Calculated properties

formula; system; theory; remark; result
ScPtSb(110) on a MoO3(100) substrate; -; r2SCAN+rVV10 with HSE06 band edges; -; "VBO (ScPtSb relative to MoO3) 3.18 eV; CBO (ScPtSb relative to MoO3) 0.75 eV"
Si/Si0.84375Ge0.15625 on Si(110); -; HSE06 + spin-orbit coupling; -; "CBO (Si0.84375Ge0.15625 relative to Si) 0.041 eV; VBO (Si relative to Si0.84375Ge0.15625) -0.171 eV; calculated energy gap of Si 1.123 eV; calculated energy gap of Si0.84375Ge0.15625 0.993 eV"
crystalline Zr3ScC4 on amorphous Al2O3 with 2 O/nm² between them; -; r2SCAN meta-GGA; "a learned potential made the glass; this method failed its lab check"; Φ_m,eff 3.606 eV
SiO2/Si(110):As_Si, interface site, abrupt model; 1.59×10¹⁴ cm⁻²; HSE06 hybrid DFT; "a nearly equal site gives another shift; an idealized interface; this method failed its lab check"; solute segregation energy ΔE_seg referenced to a bulk-like site in Si 0.03 eV
LaCu2(0001) deposited on Ge2Sb2Te5(0001); -; r2SCAN+rVV10; -; "shortest nearest-neighbour distance across the interface 3.31 Å; interface dipole (ID) -1.34 eV"
Hg0.5625Zn0.4375S/Zn0.8125Mg0.1875S0.5Se0.5 on GaAs(001); -; HSE06 + spin-orbit coupling; -; "CBO (Zn0.8125Mg0.1875S0.5Se0.5 relative to Hg0.5625Zn0.4375S) 1.304 eV; VBO (Hg0.5625Zn0.4375S relative to Zn0.8125Mg0.1875S0.5Se0.5) 0.115 eV; calculated energy gap of Hg0.5625Zn0.4375S 1.402 eV; calculated energy gap of Zn0.8125Mg0.1875S0.5Se0.5 2.820 eV"
Al0.875Ga0.125As0.625P0.375/GaAs heterojunction on GaAs(110); -; HSE06 + spin-orbit coupling; -; "CBO (GaAs relative to Al0.875Ga0.125As0.625P0.375) -0.042 eV; VBO (Al0.875Ga0.125As0.625P0.375 relative to GaAs) -0.631 eV; calculated energy gap of Al0.875Ga0.125As0.625P0.375 1.978 eV; calculated energy gap of GaAs 1.304 eV"
TaPd2 contact to 6H-SiC(0001); -; r2SCAN meta-GGA; -; areal energy density of the interface 1.52 J/m²
Ge(110) deposited on ZnSiAs2(110); -; r2SCAN+rVV10; -; "interface separation work (W_sep) 2.11 J/m²; smallest atom-to-atom distance between the two slabs 2.37 Å; interfacial dipole step Δ_dip 0.13 eV"
R3m BaTiO3(11-20) on I41/a BaMoO4(001); -; r2SCAN+rVV10; -; "interface separation energy 0.86 J/m²; shortest nearest-neighbour distance across the interface 2.09 Å; interface dipole (ID) -0.04 eV"
Pnma Co2Si(100) on Fm-3m Cs2SnCl6(100); -; r2SCAN+rVV10; -; "shortest nearest-neighbour distance across the interface 2.38 Å; interface dipole (ID) 1.16 eV"
crystalline ZrAlN2 on amorphous HfSiO4 with 7 O/nm² between them; -; r2SCAN meta-GGA; a learned potential made the glass; work function of the separated electrode 5.297 eV
Pt3Sn(111)/MoO3(100) interface; -; r2SCAN+rVV10 with HSE06 band edges; -; n-type barrier height 0.39 eV
ZrPtGe(001) deposited on MoSe2(0001); -; r2SCAN+rVV10; this method failed a lab check: work of separation; interface separation energy 0.84 J/m²
AuSn(10-11) deposited on LaAsTe(101); -; r2SCAN+rVV10; -; "shortest nearest-neighbour distance across the interface 2.84 Å; interface dipole (ID) 0.77 eV"
Ta2N(10-10) deposited on BeSe(110); -; r2SCAN+rVV10; this method failed a lab check: work of separation; interface separation energy 1.60 J/m²